- oxygen-vacancy–sulfur complex near the interface of an amorphous Al2O3 film on amorphous InGaZnO4, 0.7 Å deep in a-InGaZnO4, measured from interface 2: DFT (r2SCAN) (remark: one site in one model; a metastable level in HSE06; the glass itself may hold the carrier; the same calculation in HSE06 missed its lab check) transition level above valence band of amorphous InGaZnO4 (+1/0) 0.29 eV
- interstitial O near the interface of amorphous HfO2 on amorphous InGaZnO4, 3.9 Å into the amorphous HfO2 from interface 1, bonded to 3 Hf + 1 O at charge +2, bonded to 3 Hf at charge -2: hybrid DFT (HSE06) (remark: one site in one model; one charge is only metastable; the glass itself may hold the carrier; not converged with the cell's size; this method missed its lab check) transition level above valence band of amorphous InGaZnO4 (0/-1) 2.72 eV, transition level below conduction band of amorphous InGaZnO4 (0/-1) -0.10 eV, transition level above valence band of amorphous HfO2 (0/-1) 2.36 eV, transition level below conduction band of amorphous HfO2 (0/-1) 3.20 eV
- V_O with added N near the a-SiO2/a-InGaZnO4 interface (model 2), 2.3 Å deep in a-InGaZnO4, measured from interface 1: DFT (r2SCAN) (remark: one site in one model; one charge is only metastable; the glass itself may hold the carrier; includes a wider rearrangement of the stack; an unsure charge correction; the same calculation in HSE06 missed its lab check) transition level above valence band of amorphous InGaZnO4 (+3/+2) -0.09 eV